Calculated properties

A neutral Vac_Pb center (site 4 of 4) in Pb₇Se₅Te₂ (C2/m) (supercell of 42 atoms) was studied in r2SCAN, where its avg. 1NN radial relaxation around the defect (+ outward, − inward) equals -0.030 Å and its maximum host-atom displacement equals 0.162 Å. Within PBEsol, ordered Ag₂Te₀.₅S₂.₅ (I4/m) is found to have an average volume per atom of 18.5 Å³ per atom.